| Crystal | Symmetry | Case | Theory | Ionization potential [eV] |
|---|---|---|---|---|
| (01-12) Ba2MgC6O6N6 surface | #148 | terminated by O (out of CO) over Ba, C (out of CO) and N, from the bulk band edges | DFT-r2SCAN | 6.4 |